SnSi₃Ge₄ (P3m1, No. 156), Ga-for-Sn substitution, site fraction 1/4 / PBE / DOS near EF (about ±0.4 eV) 0.087 states/eV per atom
YNb₆Sn₆ (P6/mmm, No. 191), Al-for-Sn substitution (site 2 of 3), 16.7% Al doping / r²SCAN / DOS near EF (about ±0.4 eV) 0.449 states/eV per atom
CrAsBr (P3m1) / rev-vdW-DF2 / DOS near EF (about ±0.4 eV) 0.441 states/eV per atom / near-EF spin polarization 69.33 % / maximum local spin moment 2.451 Bohr magnetons
CrMnSb₂ (P-3m1, No. 164), vanadium-for-Cr substitution, 25% V doping / PBE / DOS near EF (about ±0.4 eV) 0.668 states/eV per atom / near-EF spin polarization 16.40 % / total spin moment ms of the cell 22.65 Bohr magnetons / maximum local spin moment 3.214 Bohr magnetons
Pt2SiGe (Pmc21) / PBE / DOS near EF (about ±0.4 eV) 0.249 states/eV per atom
Ba₂Ca₂LiMg₃Zn₄ (Pm, No. 6) / PBE / DOS near EF (about ±0.4 eV) 0.650 states/eV per atom / E_mix (ref. BaCaMg₂Zn₂ and BaCaLi₂Zn₂, both Amm2) 0.512 meV/atom
TaNbS4 (P63/mmc), As substituting for S (next to 3 Ta), 12.5% As / LAK / DOS near EF (about ±0.4 eV) 0.511 states/eV per atom
fcc copper, substitutional Mn, site fraction 1/27 / optB88-vdW / DOS near EF (about ±0.4 eV) 0.337 states/eV per atom / near-EF spin polarization -19.63 % / total spin moment ms of the cell 3.352 Bohr magnetons / maximum local spin moment 3.389 Bohr magnetons
hexagonal BaVSe₃ / PBE / DOS near EF (about ±0.4 eV) 0.674 states/eV per atom / near-EF spin polarization 61.96 % / maximum local spin moment 1.067 Bohr magnetons
rock-salt vanadium carbide / LDA / DOS near EF (about ±0.4 eV) 0.576 states/eV per atom
ZnGePAs (R3m), Al substituting for Zn, 25% Al / revPBE / DOS near EF (about ±0.4 eV) 0.227 states/eV per atom
WMo3Pt2Ag2 (Pm), Mg substituting for Ag (next to 2 Ag, 6 Mo and 4 Pt), 25% Mg / PBE / DOS near EF (about ±0.4 eV) 0.796 states/eV per atom
Hf₃Zr₂TiN₆ (C2/m, No. 12) / PBE / DOS near EF (about ±0.4 eV) 0.334 states/eV per atom
ZrGa2-type TiAl₂ / LDA / DOS near EF (about ±0.4 eV) 0.491 states/eV per atom
SnSi₄CGe₄ (Cm, No. 8), neutral vacant Si site (site 4 of 4), 30 atoms per supercell / PBEsol / DOS near EF (about ±0.4 eV) 0.251 states/eV per atom
NbWS₃Te (P3m1, No. 156), neutral vacant W site, 24 atoms per supercell / r²SCAN / DOS near EF (about ±0.4 eV) 0.760 states/eV per atom
LiRh (P-6m2), neutral Li interstitial, 36-atom cell / PBE / DOS near EF (about ±0.4 eV) 0.628 states/eV per atom
YCoGa5 (P4/mmm), neutral Y vacancy, 28-atom cell / r²SCAN / DOS near EF (about ±0.4 eV) 0.347 states/eV per atom
Pt₃Ga₇ (Im-3m, No. 229) / PBE / DOS near EF (about ±0.4 eV) 0.228 states/eV per atom
ThCoSi₃ (I4mm, No. 107) / r²SCAN / DOS near EF (about ±0.4 eV) 0.329 states/eV per atom
Zr₃CN₂ (P-1, No. 2), O-for-N substitution (site 1 of 3), site fraction 1/8 / TPSS / DOS near EF (about ±0.4 eV) 0.283 states/eV per atom
LaTi3Si4 (Pm) / PBE / DOS near EF (about ±0.4 eV) 0.637 states/eV per atom
TiCoGa₅ (P4/mmm, No. 123), neutral Ga interstitial, 28 atoms per supercell / PBEsol / DOS near EF (about ±0.4 eV) 0.527 states/eV per atom
TaMo₃S₄Se₄ (P3m1, No. 156), neutral vacant Se site (site 2 of 4), 36 atoms per supercell / GFN1-xTB (tight binding) (remark: doubtful: it relaxed to a cell whose proportions differ from the given one's by over 8%) / DOS near EF (about ±0.4 eV) 0.293 states/eV per atom